* BaAs2Te2Se6 in P-1: PET-OMat-S (machine-learned potential) bulk modulus 13 GPa